Compound; Space group; Case; Theory; Remark; Result; experiment
Ge3Si13; Pmm2; neutral Si-on-Ge antisite (site 3 of 3), 32-atom cell, Ge-rich; MACE-MPA-0 (machine-learned potential); -; formation energy -0.08 eV; -
Ag3CsBr6; P1, triclinic; neutral bromine monovacancy (site 6 of 6), 30-atom cell; r²SCAN+D3(BJ)-ATM; -; calculated widest gap near the Fermi level 2.071 eV; -
TiCoPtGa; I-4m2; (100) surface, 5.8 Å film; DFT (LDA); doubtful: it includes the strain energy of another functional's geometry; surface energy 2.67 J/m2; -
Cu3W2Mo2YO12; C2/m, monoclinic; -; DFT-PBEsol; -; "density of states within about 0.4 eV of the Fermi level 0.477 states/eV per atom; spin polarisation near the Fermi level 6.81 %"; -
Zn4Rh2GeSi; P-6m2, hexagonal; neutral rhodium monovacancy (next to 3 Ge and 8 Zn), 32-atom cell, from the pure elements; DFT-HSE06; doubtful: it includes the strain energy of another functional's geometry; formation energy 2.71 eV; -
Ti8C5; R-3m, rhombohedral; zirconium substituting for titanium (4-fold site), 3.12% Zr; DFT-PBEsol; -; density of states within about 0.4 eV of the Fermi level 0.506 states/eV per atom; -
La3RuTe; C2/m; (010) surface, 4.3 Å film; DFT-r2SCAN; -; calculated band gap 0.00 eV; -
ZrRhAl5; P4/mmm; Zn substituting for Al (12-fold site), 10% Zn; DFT (LDA); -; density of states within about 0.4 eV of the Fermi level 0.276 states/eV per atom; -
β′-MoO3; P2_1/c, monoclinic; -; DFT-HSE06; doubtful: it includes the strain energy of another functional's geometry; formation energy -1.87 eV/atom; MoO3 (phase not stated): formation enthalpy = -745.6 kJ/mol (298 K, nonstoichiometric compound)
double perovskite OsNiBa2O6; -; yttrium substituting for barium, 1 in 8; DFT-HSE06; doubtful: it includes the strain energy of another functional's geometry; substitution energy -2.76 eV; -
MnNa2SiSe4; P-4, tetragonal; -; r²SCAN+rVV10; -; largest spin moment on one atom 4.404 μB; -
Al2C(11-20) surface; P-3m1, trigonal; 4.6 Å film; DFT-r2SCAN; -; work function 4.92 eV; -
Pd3Ta(0001) surface; P6_3/mmc, hexagonal; 11.5 Å film; HSE03; doubtful: it includes the strain energy of another functional's geometry; surface energy 1.76 J/m2; -
SeO2; P4_12_12, tetragonal; -; DFT-PBEsol; doubtful: the cell is unstable against strain in DFT; "elastic constant C11 -462.3 GPa; elastic constant C12 513.6 GPa; elastic constant C13 14.13 GPa; elastic constant C33 73.29 GPa; elastic constant C44 21.77 GPa"; -
KTcCl3; Cc; neutral K vacancy (site 1 of 2), 40-atom cell, from the pure elements; PET-OMat-S (machine-learned potential); -; formation energy 2.15 eV; -
MnGaGe; I4/mmm; (001) surface, 17.2 Å film; DFT-PBEsol; -; "density of states within about 0.2 eV of the Fermi level 0.669 states/eV per atom; spin polarisation near the Fermi level -33.99 %; largest spin moment on one atom 2.038 μB"; -